{"formula": "(10-12) hexagonal V2OsC surface", "sg": "P63/mmc", "xc": "r2SCAN meta-GGA", "surface energy [J/m²]": 2.95}
{"formula": "cubic V6IrSi", "sg": "Pm-3", "xc": "r2SCAN meta-GGA", "net magnetic moment [μB per atom]": 0.00}
{"formula": "LiSrRhF6", "sg": "P312", "xc": "r2SCAN meta-GGA", "net magnetic moment [μB per atom]": 0.00}
{"formula": "ZnBe3Se4", "sg": "P-43m", "xc": "r2SCAN meta-GGA", "net magnetic moment [μB per atom]": 0.00}
{"formula": "(10-14) rhombohedral ScTiN2 surface", "sg": "R-3m", "xc": "r2SCAN meta-GGA", "work function [eV]": 2.44}
{"formula": "CaGaN", "sg": "P4/nmm", "xc": "r2SCAN meta-GGA", "density [g/cm³]": 4.32, "energy above competing phases [meV/atom]": -12, "cohesive energy [eV/atom]": 4.10, "states at Fermi level [per eV per atom]": 0.14, "observed": "CaGaN (phase not stated): density = 4.268 g/cm³ (tetragonal, X-ray density)"}
{"formula": "(001) tetragonal Hg3BeSe4 surface", "sg": "I-42m", "xc": "r2SCAN+rVV10", "ionization potential [eV]": 5.53}
{"formula": "rhombohedral Ge2Se3", "sg": "R-3m", "xc": "optB86b-vdW", "volume [Å³ per atom]": 22.2}
{"formula": "monoclinic Ca5MnO6", "sg": "C2/m", "xc": "HSE06 hybrid DFT", "theoretical least direct gap [eV]": 4.43, "density [g/cm³]": 3.66, "energy above competing phases [meV/atom]": 23}
{"formula": "monoclinic Sm3Co2Ge4", "sg": "C2/m", "xc": "r2SCAN meta-GGA", "remark": "4f levels left out", "theoretical band gap [eV]": 0.00}
{"formula": "tetragonal Ga2GeS", "sg": "I-42d", "xc": "AFQMC on the volume (with the RPA's size correction)", "bulk modulus by AFQMC [GPa]": 71.1, "volume by AFQMC [Å³ per atom]": 21.83, "correction by AFQMC to the volume [%]": -1.1}
{"formula": "monoclinic Ba6Y2Ga4O15", "sg": "P2/c", "xc": "r2SCAN meta-GGA", "density [g/cm³]": 5.75, "energy above competing phases [meV/atom]": -14, "cohesive energy [eV/atom]": 5.64}
{"formula": "rhombohedral ordered Hf0.25Ti0.75C", "sg": "R-3m", "xc": "r2SCAN meta-GGA", "shear modulus [GPa]": 189, "Young's modulus [GPa]": 454}
{"formula": "(101) beta-BiAsO4 surface", "xc": "r2SCAN meta-GGA", "ionization potential [eV]": 6.61}
{"formula": "Ruddlesden-Popper Sr3Fe2O6", "xc": "r2SCAN+U", "largest atomic moment [μB]": 3.73, "magnetisation [T]": 0.00, "lead of parallel spins over the best other order [meV per magnetic atom]": -203}
{"formula": "tetragonal Cu4MnS4", "sg": "I-42m", "xc": "r2SCAN meta-GGA", "mean voltage with Li down to 0.05 V [V]": 1.47, "capacity for Li down to 0.05 V [mAh/g]": 597, "change of volume with Li down to 0.05 V [%]": 80}
{"formula": "rhombohedral La2PbTe", "sg": "R-3m", "xc": "r2SCAN+rVV10", "net magnetic moment [μB per atom]": 0.00}
{"formula": "orthorhombic Mn3Co4Ge6", "sg": "Cmm2", "xc": "r2SCAN meta-GGA", "volume [Å³ per atom]": 13.3}
{"formula": "åkermanite-type Sr2CoSi2O7", "xc": "derived from the RPA on the spins' coupling (on r2SCAN+U's orbitals)", "remark": "too small to rank the orders", "lead of the best antiparallel order over parallel spins by the RPA [meV per magnetic atom]": 1.3}
{"formula": "tetragonal Gd2Ni2O5", "sg": "P4/mmm", "xc": "r2SCAN+U", "bulk modulus [GPa]": 149}
{"formula": "Ti5Pd4P4", "sg": "I4/m", "xc": "r2SCAN meta-GGA", "density [g/cm³]": 6.96, "energy above competing phases [meV/atom]": 16, "cohesive energy [eV/atom]": 5.13, "states at Fermi level [per eV per atom]": 0.58}
{"formula": "orthorhombic NH4CaCl3", "sg": "Pmc21", "xc": "r2SCAN meta-GGA", "volume [Å³ per atom]": 16.5}
{"formula": "cubic Li2Ni3F8", "sg": "P4332", "xc": "r2SCAN+U", "shear modulus [GPa]": 24, "Young's modulus [GPa]": 62}
{"formula": "SnBi4Po7", "sg": "P-3m1", "xc": "r2SCAN+rVV10", "bulk modulus [GPa]": 37}